DFT results

Formula	Space group	Functional	Result
trigonal AgBr6RbRe	P-31c	r2SCAN+rVV10	size of the spin moment per rhenium atom with spin-orbit interaction included 1.90 Bohr magnetons
rhombohedral ordered Mg0.75Hg0.25Br2	R-3m	r2SCAN+rVV10	splitting of the top two valence bands 0.00 eV